First-principles data

Q: What does HISS give for the O-site F dopant in a-InGaZnO₄ (on a threefold O site with Ga (1.83, 1.85 Å) and Zn (1.96 Å) neighbors in the defect-free host, Fermi energy at the conduction band edge, with respect to ½F₂ and ½O₂) (remark: a learned potential made the glass; not checked against measurements; one site in one model; the ion has left its site, so it's more like an interstitial near a neutral vacancy)?
A: The defect formation energy E^f[X^q] for q = -1 is 0.83 eV.

Q: What does optB88-vdW//rev-vdW-DF2 give for CCHC(ads) on CH₃C-precovered Rh(111) with a CH₃C areal density of 4.0 × 10^14 cm⁻² (1.01 nm² of surface per periodic cell) (remark: the same calculation in rev-vdW-DF2 missed its lab check on clean surfaces)?
A: The formation energy relative to CH₄(g) and H₂(g) is 4.06 eV and the coverage-induced change in adsorption energy from the clean surface (positive if weaker) is 0.06 eV.

Task: estimate the optB88-vdW//rev-vdW-DF2 result for SiH2CH3 adsorbed on Si-terminated Mo3Si(110) (remark: the same calculation in rev-vdW-DF2 missed its lab check).
Answer: formation energy taking CH₄(g), SiH₄(g) and H₂(g) as reference states -0.90 eV

Q: What does RPBE//rev-vdW-DF2 give for atomic Si adsorbed on Co/Si-terminated CoSi(100) precovered with 16.2 Si per nm² (1.17 nm² of surface per periodic cell) (remark: the same calculation in rev-vdW-DF2 missed its lab check on clean surfaces; the surface itself rearranges; the layer rearranges into a lower form than its reference; the layer is metastable)?
A: The formation energy relative to SiH₄(g) and H₂(g) is -0.37 eV and the coverage-induced change in adsorption energy from the clean surface (positive if weaker) is -0.32 eV.